[r²SCAN with HSE06 band edges] hexagonal gallium mononitride, W_i (remark: a lower state may be missing; a further charge may be stable): lowest stable charge state = 0.00 e
[HSE06] trigonal Te (P3121), interstitial Ru (remark: a lower state may be missing; this method missed its lab check): lowest stable charge state = -1 e